| formula | symmetry | functional | remark | result |
|---|---|---|---|---|
| InSbO₃ | No. 160 | MACE-MPA-0 (machine-learned potential) | without LO-TO splitting | maximum zone-center phonon frequency (no LO-TO splitting) 632 1/cm |
| InGa₃NP₂As | No. 25 | SCAN | doubtful: the gap is so narrow that the bands may be crossed or inverted | calculated lowest direct bandgap 0.159 eV |
| CuPt₇Ge₂ | No. 8 | r2SCAN | - | formation energy -0.2 eV atom⁻¹ |
| InSiTe₃ | No. 148 | LDA | - | C44 8.69 GPa; highest zone-center phonon frequency of the computed cell 484.1 1/cm; isotropic Poisson ratio (VRH) 0.269 |